Computed values

We ran DFT (PBEsol) on BaCa4Te5 [C2/m] (-3% biaxial strain in the (001) plane) and found that its atomic volume is 32 Å³ per atom.
We ran PET-MAD-S 1.6 (machine-learned potential) on V5Au [Cmmm, #65] and found that its atomic volume is 14 Å³ per atom.
We ran PET-OMAD-S (machine-learned potential) on ordered In0.25Ga0.5Al0.25As [Cm, #8] and found that its atomic volume is 24 Å³ per atom.
We ran HSE06 hybrid DFT on Ba2SeF2 [I4/mmm] and found that its atomic volume is 24 Å³ per atom.